formula  case  functional  result
gas-phase ligand-exchange TS for BCl3 + BH3 → BHCl2 + BH2Cl  spin multiplicity 1, reaction step 1/2  ωB97X-D3(BJ)  B-Cl internuclear distance for the bond broken in going from reactants to products 1.78 angstrom; Mayer bond index of the B-Cl bond that the reaction cleaves 1.12; B-H internuclear distance for the bond broken in going from reactants to products 1.21 angstrom; Mayer bond index of the B-H bond that the reaction cleaves 0.86; r(B–H) for the bond made in the reaction 2.07 angstrom; B-H MBO (bond formed on reaction) 0.10
reactant adduct in the vapor-phase ligand-exchange step WO2Cl2 + BH3 → WH(O)2Cl + BH2Cl  in the singlet electronic state  ωB97X-D3(BJ)  r(B–Cl) for the bond made in the reaction 3.68 angstrom; B-Cl MBO (bond formed on reaction) 0.00
gaseous [BCl2(OEt)]2  -  PBE0-D3(BJ)  coordination bond length B-Cl, central atom to ligand 1.803 angstrom; coordination bond length B-O, central atom to ligand 1.516 angstrom; IAO charge on the central B 0.34 e; Bader charge of the central B atom 2.20 e; d(M···M), M = central atom 2.195 angstrom
gaseous BCl3(NHMe2)  name: trichloro(dimethylamine)boron  ωB97X-D3(BJ)  B–Cl distance (center to ligand) 1.827 angstrom; B-N internuclear distance 1.630 angstrom; minimum Cl-B-Cl angle 110 °; maximum Cl-B-Cl angle 113 °; θ_min(Cl–B–N) 106 °; widest angle at boron between B–Cl and B–N bonds 108 °
gaseous BCl2(OPh)  name: dichloro(phenoxy)borane  ωB97X-D3(BJ)  B–Cl distance (center to ligand) 1.752 angstrom; B-O internuclear distance 1.344 angstrom; angle Cl-B-Cl 120 °; θ_min(Cl–B–O) 118 °; widest angle at boron between B–Cl and B–O bonds 122 °
gas-phase reaction BCl3 + H2O2 → BCl2OOH + HCl  -  ωB97X-D3(BJ)  first reactant's reacting B–Cl bond length 1.74 angstrom; MBO(B–Cl) for the reacting bond in the first reactant 1.33; Hirshfeld atomic charge on boron in reactant 1 0.16 e; H–O bond length (reacting bond, second reactant) 0.97 angstrom; H-O Mayer BO (reacting bond, reactant 2) 0.98
gas-phase ligand-exchange TS for WCl6 + BH3 → WHCl5 + BH2Cl  spin multiplicity 1, reaction step 1/2  ωB97X-V  r(B–Cl) for the bond made in the reaction 2.09 angstrom; B-Cl MBO (bond formed on reaction) 0.52
gas-phase ligand-exchange TS for BCl3 + SiH2Cl2 → BHCl2 + SiHCl3  singlet PES  ωB97X-D3(BJ)  length of the breaking B–Cl bond 1.91 angstrom; bond order (Mayer) of the B–Cl bond undergoing cleavage 0.86; length of the breaking Si–H bond 1.65 angstrom; bond order (Mayer) of the Si–H bond undergoing cleavage 0.49; d(B–H) of the forming bond 1.30 angstrom; forming-bond B-H Mayer BO 0.48